Computed values

[r²SCAN] CrMn2AlC (space group P4/mmm): plasma frequency = 2.64 eV, rms Fermi velocity = 2.79 ×10⁵ m/s, resistivity times mean free path = 21.0 ×10⁻¹⁶ Ω m², lowest plasma frequency = 2.57 eV, highest plasma frequency = 2.78 eV, resistivity times mean free path along best axis = 18.1 ×10⁻¹⁶ Ω m²
[r²SCAN] BaSrAl4 (space group Imm2): plasma frequency = 2.09 eV, rms Fermi velocity = 5.74 ×10⁵ m/s, resistivity times mean free path = 68.0 ×10⁻¹⁶ Ω m², lowest plasma frequency = 1.59 eV, highest plasma frequency = 2.63 eV, resistivity times mean free path along best axis = 45.8 ×10⁻¹⁶ Ω m²
[r²SCAN] Y5Fe2B6 (space group R-3m): plasma frequency = 1.12 eV, rms Fermi velocity = 1.51 ×10⁵ m/s, resistivity times mean free path = 64.3 ×10⁻¹⁶ Ω m², lowest plasma frequency = 1.02 eV, highest plasma frequency = 1.17 eV, resistivity times mean free path along best axis = 59.0 ×10⁻¹⁶ Ω m²
[r²SCAN] SrNiZn11 (space group C2/m): plasma frequency = 5.21 eV, rms Fermi velocity = 6.52 ×10⁵ m/s, resistivity times mean free path = 12.8 ×10⁻¹⁶ Ω m², lowest plasma frequency = 4.70 eV, highest plasma frequency = 5.91 eV, resistivity times mean free path along best axis = 10.8 ×10⁻¹⁶ Ω m²
[r²SCAN] Pd6Ga2B (space group Fm-3m): plasma frequency = 4.09 eV, rms Fermi velocity = 4.62 ×10⁵ m/s, resistivity times mean free path = 15.4 ×10⁻¹⁶ Ω m²
[r²SCAN] AuTa2S4 (space group Imm2): plasma frequency = 2.44 eV, rms Fermi velocity = 3.28 ×10⁵ m/s, resistivity times mean free path = 27.8 ×10⁻¹⁶ Ω m², lowest plasma frequency = 1.95 eV, highest plasma frequency = 2.73 eV, resistivity times mean free path along best axis = 22.6 ×10⁻¹⁶ Ω m²
[r²SCAN+rVV10] NiCrTe4 (space group P2/m): plasma frequency = 3.06 eV, rms Fermi velocity = 5.14 ×10⁵ m/s, resistivity times mean free path = 29.2 ×10⁻¹⁶ Ω m², lowest plasma frequency = 2.23 eV, highest plasma frequency = 3.85 eV, resistivity times mean free path along best axis = 19.2 ×10⁻¹⁶ Ω m²
[r²SCAN] Sc2Ni2Zn3 (space group C2/m): plasma frequency = 4.36 eV, rms Fermi velocity = 4.53 ×10⁵ m/s, resistivity times mean free path = 12.5 ×10⁻¹⁶ Ω m², lowest plasma frequency = 2.85 eV, highest plasma frequency = 5.36 eV, resistivity times mean free path along best axis = 8.65 ×10⁻¹⁶ Ω m²
[r²SCAN] Ca2LaAu2 (space group P4/mbm): plasma frequency = 2.81 eV, rms Fermi velocity = 3.45 ×10⁵ m/s, resistivity times mean free path = 23.9 ×10⁻¹⁶ Ω m², lowest plasma frequency = 2.53 eV, highest plasma frequency = 3.30 eV, resistivity times mean free path along best axis = 18.4 ×10⁻¹⁶ Ω m²
[r²SCAN] Sr2PdScO6 (space group P21/c): plasma frequency = 1.52 eV, rms Fermi velocity = 1.62 ×10⁵ m/s, resistivity times mean free path = 36.4 ×10⁻¹⁶ Ω m², lowest plasma frequency = 1.46 eV, highest plasma frequency = 1.56 eV, resistivity times mean free path along best axis = 34.6 ×10⁻¹⁶ Ω m²
[r²SCAN] Hf3AlB8 (space group P6/mmm): plasma frequency = 4.05 eV, rms Fermi velocity = 6.94 ×10⁵ m/s, resistivity times mean free path = 22.4 ×10⁻¹⁶ Ω m², lowest plasma frequency = 3.57 eV, highest plasma frequency = 4.26 eV, resistivity times mean free path along best axis = 19.6 ×10⁻¹⁶ Ω m²
[r²SCAN] BaPtZn4 (space group Pmma): plasma frequency = 4.28 eV, rms Fermi velocity = 5.53 ×10⁵ m/s, resistivity times mean free path = 16.7 ×10⁻¹⁶ Ω m², lowest plasma frequency = 2.65 eV, highest plasma frequency = 5.30 eV, resistivity times mean free path along best axis = 11.5 ×10⁻¹⁶ Ω m²